{"formula": "2,4,6-trichloro-1,3,5-triazine", "sg": "C2/c, no. 15", "xc": "r2SCAN+rVV10", "average atomic basin volume of carbon from Bader analysis [Å3]": 5.8, "average atomic basin volume of nitrogen from Bader analysis [Å3]": 15.1, "average atomic basin volume of chlorine from Bader analysis [Å3]": 28.9}